DFT results

When cubic Hf1 K2 O6 Pu1 [Fm-3m] is calculated with r2SCAN+U, the zz component of the K electric-field-gradient tensor in its principal axis system is 0.156 ×10²¹ V/m², the asymmetry parameter of the electric field gradient at K is 0.00, the abs(CQ) for K is 0.227 MHz, the highest NQR transition frequency for K is 0.114 MHz, the zz component of the Hf electric-field-gradient tensor in its principal axis system is 0.50 ×10²¹ V/m² and the asymmetry parameter of the electric field gradient at Hf is 0.00.

When orthorhombic In1 O6 Rh3 [Cmmm] is calculated with r²SCAN, the mean In Bader volume is 12.0 Å3, the mean Rh Bader volume is 13.0 Å3 and the mean O Bader volume is 10.3 Å3.

When orthorhombic Pd5 Sc1 [Cmmm] is calculated with r²SCAN, the Bader partial charge averaged over Sc sites is 1.67 e and the Bader partial charge averaged over Pd sites is -0.33 e.

When monoclinic Ag1 Cl7 Rb2 [C2/m] is calculated with r2SCAN+rVV10, the energy above hull (E_hull) is 28 meV per atom, the atomisation energy per atom is 2.60 eV atom⁻¹ and the mass per unit volume is 3.03 g/cm³.

When rhombohedral Cs2 H9 Mg3 Rb1 [R-3m] is calculated with HSE06, the calculated band gap Eg is 3.82 eV.

We ran r²SCAN on tetragonal Fe6 Ge1 V1 [P4/mmm] and found that its elastic stiffness constant C11 is 236 GPa, its elastic stiffness constant C12 is 25.0 GPa, its elastic stiffness constant C13 is 143 GPa, its elastic stiffness constant C33 is 215 GPa, its elastic stiffness constant C44 is 109 GPa and its elastic stiffness constant C66 is 31.2 GPa.

When orthorhombic Ga1 Ni2 Sc6 [Immm] is calculated with r²SCAN, the E_f is -0.42 eV atom⁻¹.

When half-Heusler YAuPb is calculated with r²SCAN, the nearest-neighbour Au–Pb distance is 2.94 Å and the nearest-neighbour Y–Au distance is 2.94 Å.